CoNiSi4 in Pmmn (-1.5% biaxial strain in the (100) plane) was studied in r2SCAN, where its lattice constant a equals 3.808 Å, its lattice constant b equals 5.263 Å, its lattice constant c equals 7.423 Å, its density equals 5.134 g/cm³, its mean distance to the nearest neighbour equals 2.267 Å and its shortest distance from Co to its first shell of neighbours equals 2.251 Å. RhPd3 in Cmmm, No. 65 was studied in HSE06, where its calculated band gap equals 0.00 eV.